First-principles data

With r²SCAN+rVV10, we obtain for InMe3 adsorbed on hydroxylated tetragonal SrTiO3(001), SrO-ended, with 3.3 OH that bridge two Sr and 3.3 lattice OH per nm² (coverage 0.83 per nm², intact) (remark: the real surface's reconstruction is left out; the surface is metastable, as it has a lower form; a bond of the surface opens) a minimum C-Sr distance between adsorbate C and surface Sr of 2.93 Å, a minimum In-O distance between adsorbate In and surface O of 2.19 Å and a largest change in In-C bond length on adsorption of 0.045 Å.